## monoclinic LiFeAl2O6 (lithium iron aluminum oxide) in C2/m, (010)-oriented surface, 12.6 Å film
r2SCAN meta-GGA results
remark: not the ground state
calculated band gap: 1.10 eV

## La2PtAuGe4 in P-1
r2SCAN meta-GGA results
enthalpy of mixing ΔH_mix from the Cmcm end members LaPtGe2 and LaAuGe2: -4.796 meV per atom